[r²SCAN] CaPtInGa [C2/m]: DOS at the Fermi level = 0.39 per eV per atom
[r²SCAN] Sc3Ag4Al2 [C2/m]: DOS at the Fermi level = 0.57 per eV per atom